Simulation summary

According to r2SCAN+U, Sr2ZrVO6 (space group Pnma) has a magnetic moment of 0.00 μB/atom. At the r²SCAN level, Nb3VSn2C2 (space group P3m1) shows an electron occupation of the 4d subshell per niobium atom of 4.2, an occupied Nb 4d band center relative to the Fermi level of -3.34 eV, an electron occupation of the 3d subshell per vanadium atom of 3.9, an occupied V 3d band center relative to the Fermi level of -2.45 eV, an electron occupation of the 5s subshell per tin atom of 1.4 and an occupied Sn 5s band center relative to the Fermi level of -7.97 eV. At the r²SCAN level, Dy3Os (space group Pnma) shows an interband imaginary permittivity ε″ at 0.5 eV of 68, an interband imaginary permittivity ε″ at 0.75 eV of 48, an interband imaginary permittivity ε″ at 1 eV of 38, an interband imaginary permittivity ε″ at 1.25 eV of 26, an interband imaginary permittivity ε″ at 1.5 eV of 19 and an interband imaginary permittivity ε″ at 2 eV of 21. According to r2SCAN+rVV10 shifted to the HSE06 gap, C4H5ClN2O4 (space group P21/c) has a n(589 nm) at 53° from the a axis of 1.56, a refractive index along the b axis at 589 nm of 1.78 and a RI at 589 nm (36° from the c axis) of 1.81. At the HSE level, C7H10O5 (space group P21) shows a computed lowest direct bandgap of 5.97 eV and a computed band gap with SOC of 5.96 eV. At the r²SCAN level, CsHgAsO4 (space group P21/m) shows an effective electron mass at 7° to the a direction of 0.42 m₀, an electron effective mass along the b axis of 0.49 m₀ and an electron effective mass at 7° from the normal to the ab plane of 0.81 m₀. According to r²SCAN, CaAg3In2 (space group C2/m) has a shear modulus of 21.1 GPa, an elastic modulus of 57.0 GPa, a Poisson ratio of 0.35, a ρ_calc of 7.47 g/cm3, a bulk modulus of elasticity of 64.3 GPa and a universal anisotropy factor AU of 1.4. According to r²SCAN, MoZn7 (space group Fm-3m) has a V/N of 14.3 Å³/atom.